First-principles data

1. Heusler LiAg2In (Fm-3m), (110) surface, 9.4 Å film: DFT-r2SCAN work function 4.04 eV
2. HfTe2 (P63mc), sheet, 1 layer: PBE+D3(BJ) work function 4.69 eV
3. AuSn2 (Fm-3m, no. 225), (111)-oriented surface, 7.7-Å-thick slab: revPBE work function 3.92 eV
4. VTaSe4 (Cmmm, no. 65), (100)-oriented surface, 8.7-Å-thick slab: DFT-PBEsol work function 5.24 eV
5. ThCr2Si2-type BaRh2As2 (I4/mmm), (101) surface, 11.5 Å film: DFT-PBEsol work function 4.12 eV
6. B11 ZrAg, (110)-oriented surface, 4.9-Å-thick slab: DFT (LDA) work function 4.35 eV
7. IrPtSi2 (Pmc2_1, no. 26), (010)-oriented surface, 18.1-Å-thick slab: DFT (LDA) work function 4.79 eV
8. T′-phase lanthanum cuprate, (100)-oriented surface, 4.0-Å-thick slab: DFT-PBE work function 4.44 eV
9. YCI, Cl incorporated on the C sublattice in a sheet, 12.5% Cl doping: DFT-PBE work function 4.49 eV
10. CsCl-type LaZn (Pm-3m), (110) surface, 13.3 Å film: DFT-PBE work function 3.05 eV
11. HfSnTeSSe2, two-dimensional (2D) nanosheet: HSEsol (remark: doubtful: the step to a band edge, which was taken from another method's bands, may not hold here) work function 5.70 eV
12. 4H-silver (P6_3/mmc, no. 194), (0001)-oriented surface, 4.7-Å-thick slab: DFT-PBEsol (remark: doubtful) work function 4.78 eV; vs experiment: Ag (Fm-3m): work function = 4.26 eV (flagged relatively uncertain, photoemission)
13. TiMo5 (P2/m, no. 10), (100)-oriented surface, 11.0-Å-thick slab: DFT-PBE work function 3.85 eV
14. Zr2Al (I4/mcm, no. 140), (101)-oriented surface, 16.9-Å-thick slab: DFT-PBE work function 3.64 eV
15. TiTaSi2 (P-6m2, no. 187), (11-20)-oriented surface, 5.8-Å-thick slab: DFT-PBE work function 3.01 eV
16. Cu3Sn, film, in (0001) orientation,, about 9 Å thick, with gallium in place of the outermost tin: DFT (LDA) work function 5.03 eV